First-principles data

| formula | functional | remark | result |
|---|---|---|---|
| hexagonal PtSn(10-11) on a monoclinic Pt6Si5(001) substrate | r2SCAN+rVV10 | - | W_sep 2.68 J m-2; shortest film–substrate distance 2.37 Å; Φ(PtSn) − Φ(Pt6Si5) -0.306 eV |
| Pnma CoB(210) on C2/m Al2O3(100) | r2SCAN+rVV10 | this method failed a lab check: work of separation | W_sep 0.746 J m-2 |
| CsCl-type TbZn(110) on a β-Ta2N(10-10) substrate | r2SCAN+rVV10 | - | W_sep 3.24 J m-2; shortest film–substrate distance 2.31 Å; Φ(TbZn) − Φ(Ta2N) -0.560 eV |
| orthorhombic GeF2(100) on a tetragonal Cu2HgGeS4(110) substrate | r2SCAN+rVV10 | - | W_sep 0.319 J m-2; shortest film–substrate distance 2.06 Å; dipole-induced potential shift at the interface -0.449 eV |
| tetragonal Ba2ZrO4(001) on a tetragonal AlInP2(100) [zincblende (110)] substrate | r2SCAN+rVV10 | - | W_sep 0.807 J m-2; shortest film–substrate distance 1.73 Å; dipole-induced potential shift at the interface -2.63 eV |
| cubic BaO(100) on a tetragonal InGaP2(100) [zincblende (110)] substrate | r2SCAN+rVV10 | - | W_sep 0.744 J m-2; shortest film–substrate distance 2.15 Å; dipole-induced potential shift at the interface -2.52 eV |
| tetragonal Ta3B2(100) on a MAX-phase Ti2AlN(10-10) substrate | r2SCAN+rVV10 | - | W_sep 2.63 J m-2; shortest film–substrate distance 2.24 Å; Φ(Ta3B2) − Φ(Ti2AlN) 0.167 eV |
| cubic MgAu(110) on an orthorhombic NaAlF4(010) substrate | r2SCAN+rVV10 | this method failed a lab check: work of separation | W_sep 0.334 J m-2 |
| Ag(111)/HfSiO4(100) | r2SCAN+rVV10 | this method failed a lab check: a work of adhesion's change between two substrates | W_sep 0.670 J m-2; interfacial work of adhesion (bounded above by 2γ of the metal) 0.670 J m-2; Young–Dupré contact angle 117 deg |
| wurtz-stannite Cu2ZnSiS4(010) on a zinc-blende AlSb(110) substrate | r2SCAN+rVV10 | - | W_sep 0.643 J m-2; shortest film–substrate distance 2.48 Å; dipole-induced potential shift at the interface -0.189 eV |
| Fm-3m Ag(110) on I-42d CuGaTe2(110) | r2SCAN+rVV10 | this method failed a lab check: work of separation | W_sep 1.05 J m-2 |
| hexagonal Ru(0001) on a PbFCl-type BaHBr(001) substrate | r2SCAN+rVV10 | this method failed a lab check: work of separation | W_sep 0.703 J m-2 |
| cubic BAs(110) on a tetragonal Ag2BaGeS4(001) substrate, lattice match 2 | r2SCAN+rVV10 | - | W_sep 0.743 J m-2; shortest film–substrate distance 1.90 Å; dipole-induced potential shift at the interface 1.05 eV |
| cubic TaIr3(110) on an orthorhombic Pd3S(110) substrate | r2SCAN+rVV10 | - | W_sep 4.55 J m-2; shortest film–substrate distance 2.37 Å; Φ(TaIr3) − Φ(Pd3S) -0.917 eV |
| cubic SrTl(111) on a hexagonal Re(0001) substrate | r2SCAN+rVV10 | - | W_sep 2.27 J m-2; shortest film–substrate distance 2.91 Å; Φ(SrTl) − Φ(Re) -1.42 eV |
| Bi(0001)/MgCO3(10−14) | r2SCAN+rVV10 | this method failed a lab check: a work of adhesion's change between two substrates | W_sep 0.260 J m-2; interfacial work of adhesion (bounded above by 2γ of the metal) 0.261 J m-2; Young–Dupré contact angle 99.3 deg |
| α-MoB(001) on an orthorhombic AlGaN2(010) [wurtzite (10-10)] substrate | r2SCAN+rVV10 | this method failed a lab check: work of separation | W_sep 2.09 J m-2 |
| rhombohedral KYS2(10-14) on a fluorite ThO2(110) substrate, lattice match 2 | r2SCAN+rVV10 | - | W_sep 1.23 J m-2; shortest film–substrate distance 2.24 Å; dipole-induced potential shift at the interface 1.18 eV |
| cubic BaS(100) on a cubic SrO(100) substrate | r2SCAN+rVV10 | - | W_sep 0.442 J m-2; shortest film–substrate distance 2.92 Å; dipole-induced potential shift at the interface 0.328 eV |
| hexagonal GdInO3(10-10) on a cubic TbNiSb(100) substrate | r2SCAN+rVV10 | - | W_sep 2.07 J m-2; shortest film–substrate distance 1.92 Å; dipole-induced potential shift at the interface -0.631 eV |
| Cr(110)/baddeleyite-structured HfO2(−111) | r2SCAN+rVV10 | this method failed a lab check: a work of adhesion's change between two substrates | W_sep 2.07 J m-2; interfacial work of adhesion (bounded above by 2γ of the metal) 2.07 J m-2; Young–Dupré contact angle 110 deg |
| tetragonal V3B2(201) on a hexagonal Mg(0001) substrate | r2SCAN+rVV10 | - | W_sep 2.54 J m-2; shortest film–substrate distance 2.26 Å; Φ(V3B2) − Φ(Mg) 0.753 eV |
| I-42d CuBSe2(101) on I-42m Cu2WS4(001) | r2SCAN+rVV10 | - | W_sep 0.404 J m-2; shortest film–substrate distance 2.31 Å; dipole-induced potential shift at the interface 0.240 eV |
| cubic Si(110) on a rhombohedral RbTbSe2(10-14) substrate | r2SCAN+rVV10 | - | W_sep 0.704 J m-2; shortest film–substrate distance 2.38 Å; dipole-induced potential shift at the interface 1.73 eV |
| Bi(0001)/Ti-ended Ti2SnC(0001) | r2SCAN+rVV10 | - | W_sep 1.83 J m-2; film–substrate separation 2.43 Å |
| hcp Er(0001) on a chalcopyrite ZnSnSb2(101) substrate | r2SCAN+rVV10 | this method failed a lab check: work of separation | W_sep 2.32 J m-2 |
| WC-type MoP(10-10) on a trigonal TiTe2(0001) substrate | r2SCAN+rVV10 | - | W_sep 0.397 J m-2; shortest film–substrate distance 3.09 Å; Φ(MoP) − Φ(TiTe2) 0.408 eV |
| cubic Xe(111) on a rhombohedral B(10-11) substrate | r2SCAN+rVV10 | - | W_sep 0.262 J m-2; shortest film–substrate distance 2.50 Å; dipole-induced potential shift at the interface -1.26 eV |
| Ru(0001) on CaSnO3(001) (orthorhombic perovskite structure) | r2SCAN+rVV10 | this method failed a lab check: a work of adhesion's change between two substrates | W_sep 2.28 J m-2; interfacial work of adhesion (bounded above by 2γ of the metal) 2.28 J m-2; Young–Dupré contact angle 107 deg |
| hexagonal YB2(10-11) on an orthorhombic LaYO3(100) substrate | r2SCAN+rVV10 | this method failed a lab check: work of separation | W_sep 1.59 J m-2 |
| tetragonal TaO2(100) on an α-AlAsO4(01-12) substrate, lattice match 2 | r2SCAN+rVV10 | this method failed a lab check: work of separation | W_sep 1.75 J m-2 |
| Fm-3m NaF(100) on F-43m TiPtSn(110), fit 2 | r2SCAN+rVV10 | - | W_sep 0.646 J m-2; shortest film–substrate distance 2.02 Å; dipole-induced potential shift at the interface -2.53 eV |